DFT results

With AM05, we obtain for RuAgO4 in C2/c a density of states within about 0.4 eV of the Fermi level of 0.495 states/eV per atom.

Calculations on TaMoS4 in Pmma with DFT (LDA) yield a density of states within about 0.4 eV of the Fermi level of 0.493 states/eV per atom.

With DFT-PBEsol, we obtain for Si substituting for Ge (site 3 of 4) in Zr2CuGe4 in Cmcm (6.25% Si) a density of states within about 0.4 eV of the Fermi level of 0.313 states/eV per atom.

Calculations on an isolated sheet of As1 Hf2 Si1 Te2 with DFT (r2SCAN) (remark: doubtful) yield a density of states within about 0.4 eV of the Fermi level of 0.232 states/eV per atom.

With r2SCAN+rVV10, we obtain for tetragonal B2 Mg1 Ru2 in P4/mbm, tetragonal a density of states within about 0.4 eV of the Fermi level of 0.364 states/eV per atom.

With DFT-PBEsol, we obtain for neutral iridium on the titanium site (Ir$_{Ti}$) in tetragonal Ir9 Ni1 Ti2 in P4/mmm, tetragonal (48 atoms per supercell) a density of states within about 0.4 eV of the Fermi level of 0.939 states/eV per atom.

With DFT-PBEsol, we obtain for monoclinic Fe2 Ge1 Sc2 Si3 Zr2 in Cm, monoclinic a density of states within about 0.4 eV of the Fermi level of 0.699 states/eV per atom and an energy of mixing from ScZrFeGe2 and ScZrFeSi2 in the C2/m structure of 16.56 meV/atom.

Calculations on tetragonal Cu2 Ni1 Ti5 in I4/mmm, tetragonal with WC (remark: doubtful: the average over energy may be far from the value at the Fermi level itself, and can even change the other way) yield a density of states within about 0.4 eV of the Fermi level of 1.535 states/eV per atom.

Calculations on Ta11NbCr4 in Pm-3m with r2SCAN-L yield a density of states within about 0.4 eV of the Fermi level of 1.253 states/eV per atom.

With DFT (r2SCAN), we obtain for a neutral iridium monovacancy (V$_{Ir}$) in hexagonal Au3 Hf3 Ir2 in P$\bar{6}$2m, hexagonal (24 atoms per supercell) a density of states within about 0.4 eV of the Fermi level of 0.517 states/eV per atom.

With DFT (r2SCAN), we obtain for vanadium substituting for tantalum (14-fold site) in rhombohedral Al6 Mn1 Ta6 in R$\bar{3}$m, rhombohedral (1 out of 24) (remark: not the ground state) a density of states within about 0.4 eV of the Fermi level of 0.543 states/eV per atom, a spin polarisation near the Fermi level of -21.25 %, a net spin moment of the cell of 11.7 μB and a largest spin moment on one atom of 3.082 μB.

With DFT (r2SCAN), we obtain for cobalt substituting for palladium (Co$_{Pd}$) in rhombohedral Ag7 Ca3 Pd2 in R$\bar{3}$m, rhombohedral (with 25% cobalt) (remark: doubtful: the cells may be in different spin or electronic states, so their differences needn't come from the stated change) a density of states within about 0.4 eV of the Fermi level of 0.470 states/eV per atom, a spin polarisation near the Fermi level of -15.12 %, a net spin moment of the cell of 1.81 μB and a largest spin moment on one atom of 2.006 μB.